Calculated properties

Crystal, Symmetry, Method, Si–neighbour distance averaged over the 6 closest atoms [angstrom]
CoIr2PdSi4, Pm, DFT-r2SCAN, 2.445
Pt3PdCoNiSi6, Pm, DFT-r2SCAN, 2.471